DFT results

| Formula | Symmetry | Theory | Result |
|---|---|---|---|
| Fe₂CoB₂ | P4/mbm | DFT (r2SCAN) | V/N 8.6 Å^3/atom |
| Ti₄SiC₂ | P6₃/mmc | DFT (r2SCAN) | magnetic moment per atom 0.00 μB/atom |
| K₂CuTaS₄ | Fddd | DFT (r2SCAN) | ΔEf -1.26 eV atom⁻¹ |
| NiRhGa | C2/m | DFT (r2SCAN) | volumetric mass density 10.10 g/cm3; decomposition energy ΔEd (compound minus competing phases) 61 meV per atom; cohesive energy per atom 4.72 eV atom⁻¹; total DOS at the Fermi energy 0.50 per eV per atom |